PBEsol ΔSCF on r²SCAN geometries gives C on O's site next to Y on Zr's site in monoclinic ZrO2 [P21/c] (charge -1, on the O site with 4 Zr at 2.15 to 2.27 Å, atom: O with 2 Zr at 2.01 to 2.11 Å and 1 Y at 2.22 Å, 2.2 Å from the defect) (remark: such values missed their lab check) an O 1s core-level shift relative to the same site in the perfect crystal of -0.54 eV and a ΔE_B(O 1s) relative to the perfect-crystal O site average of -0.77 eV.

r²SCAN ΔSCF on HSE06 geometries predicts that an O atom (bonded to 2 Si at 1.60 to 1.63 Å with an angle of 158°; 3.5 Å from the defect's centre; 1.0 Å into the Si from the interface) at a Si dangling bond (backed by three Si, a model of the Pb1 centre) with added O (charge 0; spin moment 1 μB; 0.6 Å into the Si from the interface) in a stack of SiO2 on Si(001) (remark: atoms' shifts narrowly missed their lab check; one small model of the interface; the mean of any spin-split line; the defect has rebonded away from its first site) has a defect-induced shift in the O 1s binding energy of the same atom of -0.03 eV.

PBEsol ΔSCF on r²SCAN geometries predicts that an added O atom (bonded to 5 Ti at 2.09 to 2.23 Å; 2.4 Å into the electrode from the electrode's outer plane) at interstitial O (2.4 Å into the electrode from the electrode's outer plane) in a stack of monoclinic HfO2(010) between TiN(001) electrodes with 7.5 more O per nm² (remark: atoms' shifts narrowly missed their lab check; one small model of the interface; includes a wider rearrangement of the stack; the shift's zero is unsure by a few tenths of an eV; includes this model's interface dipole) has an oxygen 1s core-electron binding energy relative to its average between 3 and 5.5 Å from the metal in defect-free monoclinic HfO₂(010) of 0.23 eV, an initial-state term of ΔE_B(O 1s) relative to the mean E_B at 3–5.5 Å from the metal in defect-free monoclinic HfO₂(010) of 1.24 eV and a final-state (screening) component of the O 1s binding-energy shift with respect to the mean peak position 3–5.5 Å from the metal in monoclinic HfO₂(010) without the defect of -1.01 eV.

HSE06 ΔSCF on r²SCAN+rVV10 geometries predicts that an O atom (bonded to H and C, and to Hf of the surface; donating an H bond to O) of intact adsorbed HCOOH on clean m-HfO₂(001) (coverage 0.95 per nm²) (remark: not checked against measurements; the surface is metastable, as it has a lower form; at best metastable, as a reacted form is lower; a bond of the surface opens) has an O 1s BE shift (ref. O bound to H and C in HCOOH gas) of -1.83 eV.

r²SCAN ΔSCF on HSE06 geometries predicts that an O atom (bonded to 1 Al at 1.91 Å, 1 Zn at 2.05 Å and 2 In at 2.17 to 2.28 Å; 2.5 Å from the defect's centre; 0.5 Å into the amorphous InGaZn4O7 from the interface) at interstitial O (charge -2; 0.6 Å into the amorphous Al2O3 from the interface) in a stack of amorphous InGaZn₄O₇ capped with amorphous Al₂O₃ (remark: atoms' shifts narrowly missed their lab check; one small model of the interface; includes a wider rearrangement of the stack) has an O 1s core-level shift with respect to the mean binding energy in the interior of a-InGaZn₄O₇ without the defect of -0.41 eV.

HSE06 ΔSCF gives an O atom (bonded to 1 H at 0.97 Å and 2 Al at 1.83 to 1.90 Å; bonded to the added H; 1.7 Å into the amorphous Al2O3 from the interface) at W on In's site with added H (charge +4; at the interface) in a stack of amorphous Al₂O₃ layer on a bixbyite-structured In₂O₃(001) substrate (remark: atoms' shifts narrowly missed their lab check; one small model of the interface; includes a wider rearrangement of the stack) a defect-induced shift in the O 1s binding energy of the same atom of 3.36 eV.

LAK ΔSCF on r²SCAN geometries gives an O atom (neighbours Zn at 1.90 Å (which has 4 O), Zn at 1.93 Å (3 O), Zn at 1.98 Å (2 O); 2.61 Å from the defect) at an O vacancy with one H 2.9 Å away (charge -1; as H on metal; the missing O was bonded to 1 Ga and 3 Zn; the metals nearest to the vacant site are Zn at 1.7 Å, Ga at 1.7 Å, Zn at 1.7 Å, Zn at 2.6 Å and Zn at 2.9 Å) in amorphous oxide with a metal composition of In:Ga:Zn = 1:3:6 (remark: not checked against measurements; a learned potential made the glass; metals trap two of the electrons, and in HSE06 such forms are almost never as stable as charge +1; without the cell's charged background, about 0.2 eV higher per unit of positive charge) an O 1s core-level binding energy shift relative to the O average in the defect-free film of -1.11 eV.

HSE06 ΔSCF predicts that an O atom (bonded to 3 Al at 1.81 to 1.83 Å; 2.6 Å from the defect's centre; 2.3 Å into the amorphous Al2O3 from the interface) at an O vacancy (charge +2; at the interface) in a stack of orthorhombic Hf0.5Zr0.5O2(100) on amorphous Al2O3 (remark: atoms' shifts narrowly missed their lab check; one small model of the interface; the alloy is an ordered stand-in) has a defect-induced shift in the O 1s binding energy of the same atom of 0.84 eV.

r²SCAN ΔSCF predicts that an O atom (neighbours Ga at 1.86 Å (which has 4 O), Zn at 1.93 Å (4 O), Ga at 1.96 Å (5 O); 3.63 Å from the defect) at an O vacancy holding one H (charge -1; as H on metal; the missing O was bonded to 2 Ga and 1 Zn; nearest metals Ga at 1.2 Å, Ga at 1.7 Å, Zn at 2.7 Å, Ga at 3.5 Å and Zn at 3.6 Å) in Ga-Zn-O in the amorphous phase (Ga:Zn at. ratio 1:1) (remark: not checked against measurements; a learned potential made the glass; metals trap two of the electrons; without the cell's charged background, about 0.2 eV higher per unit of positive charge) has an O 1s core-level binding energy shift relative to the O average in the defect-free film of -0.01 eV.

r²SCAN ΔSCF predicts that an O atom (of a hydroxyl; neighbours Zn at 2.13 Å (which has 4 O), In at 2.24 Å (6 O), In at 2.40 Å (5 O); H at 0.990 Å; 0.99 Å from the defect) at interstitial H (charge +1; as a hydroxyl; nearest metals Zn at 2.2 Å, In at 2.6 Å, In at 2.7 Å, In at 2.7 Å and In at 2.9 Å) in In-Zn-O in the amorphous phase (In:Zn at. ratio 1:1) (remark: a learned potential made the glass; without the cell's charged background, about 0.2 eV higher per unit of positive charge) has an O 1s core-level binding energy shift relative to the O average in the defect-free film of 1.25 eV.

LAK ΔSCF on r²SCAN geometries predicts that an O atom (neighbours Ga at 1.87 Å (which has 5 O), In at 2.08 Å (4 O), In at 2.21 Å (5 O); 1.61 Å from the defect) at an O vacancy (charge +2; the missing O was bonded to 2 In, 1 Ga and 1 Zn; nearest metals In at 2.1 Å, Ga at 2.4 Å, In at 2.7 Å, Zn at 2.7 Å and In at 3.5 Å) in amorphous oxide with a metal composition of In:Ga:Zn = 2:1:1 (remark: not checked against measurements; a learned potential made the glass; without the cell's charged background, about 0.2 eV higher per unit of positive charge) has an O 1s core-level binding energy shift relative to the O average in the defect-free film of 0.65 eV.

r²SCAN ΔSCF on HSE06 geometries gives an O atom (bonded to 2 Si at 1.62 to 1.65 Å with an angle of 109°; 5.3 Å from the defect's centre; 2.0 Å into the amorphous SiO2 from the interface) at an O vacancy (charge 0; 6.2 Å into the amorphous SiO2 from the interface) in a stack of monoclinic HfO₂(001) film on an amorphous SiO₂ substrate (remark: atoms' shifts narrowly missed their lab check; one small model of the interface) a defect-induced shift in the O 1s binding energy of the same atom of -0.02 eV.

r²SCAN ΔSCF gives an O atom (neighbours Ga at 1.86 Å (which has 4 O), Zn at 2.05 Å (5 O), Zn at 2.06 Å (4 O), In at 2.20 Å (5 O); 2.38 Å from the defect) at an O vacancy with one H 2.7 Å away (charge -1; as H on metal; the missing O was bonded to 1 In and 2 Zn; the metals nearest to the vacant site are Zn at 1.2 Å, Zn at 1.8 Å, In at 2.3 Å, Ga at 2.9 Å and Ga at 2.9 Å) in InGaZnO₄ in the amorphous phase (remark: not checked against measurements; a learned potential made the glass; metals trap two of the electrons, and in HSE06 such forms are almost never as stable as charge +1; without the cell's charged background, about 0.2 eV higher per unit of positive charge) an O 1s core-level binding energy shift relative to the O average in the defect-free film of 0.26 eV.

r²SCAN ΔSCF gives an O atom (neighbours Zn at 1.98 Å (which has 4 O), In at 2.10 Å (6 O), Zn at 2.11 Å (5 O), In at 2.15 Å (7 O)) in amorphous In-Zn oxide (In:Zn = 2:1) (defect-free, quenched sample 4) (remark: not checked against measurements; a learned potential made the glass) an O 1s core-level binding energy shift relative to the O average in the defect-free film of -0.23 eV.

HSE06 ΔSCF on r²SCAN geometries predicts that an O atom (neighbours Ga at 1.84 Å (which has 4 O), Ga at 1.90 Å (5 O), Ga at 1.94 Å (4 O); 1.95 Å from the defect) at an O vacancy with one H 4.0 Å away (charge +1; as H on metal; the missing O was bonded to 3 Ga; the metals nearest to the vacant site are Ga at 1.7 Å, Ga at 2.1 Å, Ga at 2.4 Å, Ga at 3.0 Å and Ga at 3.4 Å) in Ga-Zn-O in the amorphous phase (Ga:Zn at. ratio 5:1) (remark: not checked against measurements; a learned potential made the glass; includes a lasting rearrangement of the glass; without the cell's charged background, about 0.2 eV higher per unit of positive charge) has an O 1s core-level binding energy shift relative to the O average in the defect-free film of 0.29 eV.

HSE06 ΔSCF on r²SCAN+rVV10 geometries predicts that an O atom (bonded to Mo, and to La of the surface) of intact adsorbed MoO2Cl2 on hydroxylated hexagonal La₂O₃(0001) surface at a coverage of 10.0 OH nm⁻² (coverage 0.83 per nm²) (remark: not checked against measurements; one of several forms of this termination; the surface is metastable, as it has a lower form; partly dissociated, with a bond stretched by over 18%; a bond of the surface opens; a little less sure, as it converged slowly) has an O 1s XPS chemical shift referenced to the O atom bonded to Mo in the free MoO₂Cl₂ molecule of -4.21 eV.

r²SCAN ΔSCF on HSE06 geometries predicts that an O atom (bonded to 2 Hf at 1.94 to 1.97 Å with an angle of 118°; 2.9 Å from the defect's centre; 6.2 Å into the amorphous HfO2 from the interface) at an O vacancy (charge 0; 5.5 Å into the amorphous HfO2 from the interface) in a stack of amorphous In₃GaZn₂O₈ capped with amorphous HfO₂ (remark: atoms' shifts narrowly missed their lab check; one small model of the interface) has a defect-induced shift in the O 1s binding energy of the same atom of 0.03 eV.

HSE06 ΔSCF on r²SCAN geometries gives an O atom (neighbours Ga at 1.91 Å (which has 5 O), Ga at 1.97 Å (6 O), Ga at 2.02 Å (5 O), Zn at 2.17 Å (5 O)) in amorphous oxide with a metal composition of In:Ga:Zn = 1:4:1 (defect-free, quenched sample 7) (remark: not checked against measurements; a learned potential made the glass) an O 1s core-level binding energy shift relative to the O average in the defect-free film of -0.71 eV.

HSE06 ΔSCF on r²SCAN geometries predicts that La on Zr's site next to Y on Hf's site in HfZrO4 [Pc] (polar orthorhombic phase, Hf and Zr in alternate (001) planes, charge 0, atom: O with 1 Hf at 2.06 Å, 1 Zr at 2.15 Å, 1 La at 2.27 Å and 1 Y at 2.29 Å, 2.3 Å from the defect) (remark: such values missed their lab check) has an O 1s core-level shift relative to the same site in the perfect crystal of -0.42 eV and a ΔE_B(O 1s) relative to the perfect-crystal O site average of -0.18 eV.

PBEsol ΔSCF on HSE06 geometries predicts that an O atom (bonded to 2 Al at 1.82 to 1.91 Å and 1 Ga at 1.95 Å; 3.6 Å from the defect's centre; 1.2 Å into the amorphous Al2O3 from the interface) at a Ga dangling bond (backed by two As and one O) with added Cl (charge 0; 0.2 Å into the GaAs from the interface) in a stack of Al₂O₃ on gallium-terminated (001) GaAs (remark: atoms' shifts narrowly missed their lab check; one small model of the interface) has a defect-induced shift in the O 1s binding energy of the same atom of -0.25 eV, an initial-state part of the defect-induced O 1s BE shift (same atom, with vs. without the defect) of -0.27 eV and a final-state term of ΔE_B(O 1s) relative to the same atom in the defect-free model of 0.02 eV.

LAK ΔSCF on r²SCAN geometries predicts that an O atom (neighbours Zn at 2.05 Å (which has 4 O), In at 2.09 Å (4 O), In at 2.11 Å (5 O); 2.55 Å from the defect) at an O vacancy holding two H (charge 0; as two H on metals; the missing O was bonded to 2 In and 1 Zn; nearest metals Zn at 1.8 Å, In at 1.9 Å, In at 2.4 Å, In at 3.1 Å and Zn at 3.6 Å) in In-Zn-O in the amorphous phase (In:Zn at. ratio 1:2) (remark: not checked against measurements; a learned potential made the glass) has an O 1s core-level binding energy shift relative to the O average in the defect-free film of 0.39 eV.

r²SCAN ΔSCF on HSE06 geometries predicts that an O atom (bonded to 1 Zn at 1.98 Å and 3 In at 2.11 to 2.34 Å; 4.7 Å from the defect's centre; 2.4 Å into the amorphous In3GaZn2O8 from the interface) at an O vacancy (charge 0; 5.2 Å into the amorphous In3GaZn2O8 from the interface) in a stack of amorphous In₃GaZn₂O₈ capped with amorphous Al₂O₃ (remark: atoms' shifts narrowly missed their lab check; one small model of the interface) has a defect-induced shift in the O 1s binding energy of the same atom of 0.37 eV.

PBEsol ΔSCF on HSE06 geometries predicts that an O atom (bonded to 1 H at 0.97 Å and 2 Si at 1.74 to 1.75 Å; bonded to the added H; 3.3 Å into the amorphous SiO2 from the interface) at interstitial H (charge +1; 3.1 Å into the amorphous SiO2 from the interface) in a stack of model of the nitrided SiO₂–4H-SiC(11-20) interface (remark: atoms' shifts narrowly missed their lab check; one small model of the interface) has a defect-induced shift in the O 1s binding energy of the same atom of 4.00 eV, an initial-state part of the defect-induced O 1s BE shift (same atom, with vs. without the defect) of 3.79 eV and a final-state term of ΔE_B(O 1s) relative to the same atom in the defect-free model of 0.21 eV.

HSE06 ΔSCF on r²SCAN geometries gives a Ga–O defect pair (Ga_Si–O_C) in 4H-CSi [P6₃mc, #186] (4H polytype, charge -1, on the C site with 4 Si at 1.89 Å and the Si site with 4 C at 1.89 to 1.90 Å, atom: O with 2 Si at 1.67 to 1.68 Å and 1 Ga at 2.25 Å, part of the defect) (remark: such values missed their lab check) a ΔE_B(O 1s) relative to O_C (q = +2) of -3.25 eV.